compound & case & theory & remark & highest occupied level of the slab (before the step, relative to vacuum) [eV] & lowest unoccupied level of the slab (before the step, relative to vacuum) [eV] & highest occupied level of the slab (after the step, with any gaseous product gone, relative to vacuum) [eV] & lowest unoccupied level of the slab (after the step, with any gaseous product gone, relative to vacuum) [eV] \\
\hline
α-cristobalite SiO₂(101) at 4.9 NH₂/nm² & etch step (*O)3Si(NH2) + HF(g) + H2O(g) → (*O)2SiF(NH2) + *OH + H2O(g) (HF breaking the Si-O back bond, with H2O as the proton's relay), in-plane cell area of 1.63 nm² & r²SCAN+rVV10 & the surface is metastable, as it has a lower form & -5.93 & -0.50 & -6.11 & -0.77 \\